Simulation summary

Q: What does DFT (PBEsol) give for rhombohedral Ga7P4N3 (space group R3m)?
A: The elastic constant C44 is 51.99 GPa, the Poisson's ratio (Hill average) is 0.279, the Vickers hardness (empirical estimate) is 8.270 GPa, the longitudinal speed of sound in a polycrystal is 6.108 km/s, the transverse speed of sound in a polycrystal is 3.384 km/s and the elastic Debye temperature is 443.4 K.

Q: What does r2SCAN+rVV10 give for orthorhombic Co5Pt (space group Cmmm)?
A: The density of states within about 0.2 eV of the Fermi level is 0.710 states/eV per atom, the spin polarisation near the Fermi level is -65.70 % and the largest spin moment on one atom is 2.052 μB.